Computed values

- CsRbPtI6 (F-43m): GGA-PBEsol mixing energy relative to Cs₂PtI₆ and Rb₂PtI₆ in the Fm3̄m structure 0.498 meV atom⁻¹